Computed values

Mg$_2$Ta$_2$O$_7$ [C2/m] by PBEsol => mean distance from the Ta site to its 4 nearest neighbours 1.879 Å